With r2SCAN+rVV10, we obtain for NaAmSe2 (R-3m) a cell volume per atom of 26.2 Å^3/atom. Calculations on CuAu2ZnGa (P21/m) with DFT (r2SCAN) yield a ΔEf of -0.13 eV per atom. Calculations on Mn5WP6O24 (P1, #1) with r2SCAN+U yield an energy separation between the spin-up and spin-down valence band maxima of 0.64 eV and an absolute difference between majority- and minority-spin CBM energies of 0.82 eV. With DFT (r2SCAN), we obtain for Sc2PdO (C2/m) an average net Bader charge per Sc atom of 1.69 e, an average net Bader charge per Pd atom of -1.91 e and an average net Bader charge per O atom of -1.46 e.